Computed values

crystal & case & method & remark & result \\
\hline
clean RuAl(110) & ordered monolayer of the alkyne C10H18 (R-C≡CH → RCC* + ½ H2, R = octyl), 5.32 molecules per nm², 2 per cell & BEEF-vdW on rev-vdW-DF2 geometries & not checked against measurements; r2SCAN+rVV10's magnetism here may be an artefact & reaction energy per molecule relative to the uncoated surface and gas-phase molecules (negative = favorable) -2.19 eV; surface work function prior to functionalisation 4.91 eV \\
bare Re(0001) surface & ordered monolayer of the amine C10H6F17N (R-NH2 → RNH2*, R = 1H,1H,2H,2H-perfluorodecyl), 3.05 molecules per nm², 1 per cell & optB88-vdW on rev-vdW-DF2 geometries & not checked against measurements & reaction energy per molecule relative to the uncoated surface and gas-phase molecules (negative = favorable) -2.17 eV \\
clean GaN(10-10) & ordered monolayer of the phosphonic acid C11H23O3P (R-PO(OH)2 → RPO3H* + H*, R = undec-10-enyl, H* on a surface anion), 3.04 molecules per nm², 1 per cell & r²SCAN+rVV10 on rev-vdW-DF2 geometries & not checked against measurements; protons moved, so the layer isn't quite the equation's product & reaction energy per molecule relative to the uncoated surface and gas-phase molecules (negative = favorable) -6.27 eV \\
clean TiN(100) & ordered monolayer of the carboxylic acid C7HF5O2 (R-COOH → RCOO* + ½ H2, R = pentafluorophenyl), 3.2 molecules per nm², 2 per cell & r²SCAN+rVV10 on rev-vdW-DF2 geometries & not checked against measurements & reaction energy per molecule relative to the uncoated surface and gas-phase molecules (negative = favorable) -3.03 eV; surface work function prior to functionalisation 2.79 eV \\
bare Ni(111) surface & ordered monolayer of the alcohol C8H18O (R-OH → RO* + ½ H2, R = octyl), 5.5 molecules per nm², 2 per cell & BEEF-vdW on rev-vdW-DF2 geometries & not checked against measurements & reaction energy per molecule relative to the uncoated surface and gas-phase molecules (negative = favorable) -0.52 eV; surface work function prior to functionalisation 5.28 eV \\
clean AlN(10-10) & ordered monolayer of the phosphonic acid C4H11O3P (R-PO(OH)2 → RPO3H* + H*, R = butyl, H* on a surface anion), 4.32 molecules per nm², 2 per cell & r²SCAN+rVV10 on rev-vdW-DF2 geometries & not checked against measurements; protons moved, so the layer isn't quite the equation's product; the molecules pull a cation off the surface, and may etch it & reaction energy per molecule relative to the uncoated surface and gas-phase molecules (negative = favorable) -6.29 eV \\
bare Pt(111) & ordered monolayer of the phosphonic acid C6H2F5O3P (R-PO(OH)2 → RPO3H* + ½ H2, R = pentafluorophenyl), 3.75 molecules per nm², 2 per cell & rev-vdW-DF2 & not checked against measurements; includes a rearrangement of the surface & reaction energy per molecule relative to the uncoated surface and gas-phase molecules (negative = favorable) -1.19 eV; reaction energy per unit area relative to the uncoated surface and gas-phase molecules (negative = favorable) -4.5 eV/nm² \\
bare Au(111) surface & ordered monolayer of the phosphonic acid C18H39O3P (R-PO(OH)2 → RPO3* + H2, R = octadecyl), 3.43 molecules per nm², 1 per cell & optB88-vdW on rev-vdW-DF2 geometries & not checked against measurements; without the herringbone reconstruction & reaction energy per molecule relative to the uncoated surface and gas-phase molecules (negative = favorable) -0.81 eV \\
bare rutile SnO2(110) & ordered monolayer of the carboxylic acid C12H25NO2 (R-COOH → RCOO* + H*, R = 11-aminoundecyl, H* on a surface anion), 4.66 molecules per nm², 2 per cell & r²SCAN+rVV10 on rev-vdW-DF2 geometries & not checked against measurements; sensitive to the slab's thickness; not every molecule is bonded to the surface; protons moved, so the layer isn't quite the equation's product & reaction energy per molecule relative to the uncoated surface and gas-phase molecules (negative = favorable) -3.04 eV \\
adsorbate-free rutile-type TiO$_2$(110) & ordered monolayer of the carboxylic acid C13H23F3O2 (R-COOH → RCOO* + H*, R = 12,12,12-trifluorododecyl, H* on a surface anion), 2.61 molecules per nm², 1 per cell & rev-vdW-DF2 & not checked against measurements; sensitive to the slab's thickness & reaction energy per molecule relative to the uncoated surface and gas-phase molecules (negative = favorable) -2.62 eV; reaction energy per unit area relative to the uncoated surface and gas-phase molecules (negative = favorable) -6.9 eV/nm² \\
bare Al(111) surface & ordered monolayer of the phosphonic acid C18H39O3P (R-PO(OH)2 → RPO3* + H2, R = octadecyl), 4.15 molecules per nm², 2 per cell & optB88-vdW on rev-vdW-DF2 geometries & not checked against measurements; a thicker slab binds a little more weakly & reaction energy per molecule relative to the uncoated surface and gas-phase molecules (negative = favorable) -5.49 eV \\
bare Nb(110) & ordered monolayer of the carboxylic acid C19H38O2 (R-COOH → RCOO* + ½ H2, R = octadecyl), 5.21 molecules per nm², 2 per cell & rev-vdW-DF2 & not checked against measurements; a carboxylate has bent over, and binds through its carbon too & reaction energy per molecule relative to the uncoated surface and gas-phase molecules (negative = favorable) -4.38 eV; reaction energy per unit area relative to the uncoated surface and gas-phase molecules (negative = favorable) -22.8 eV/nm² \\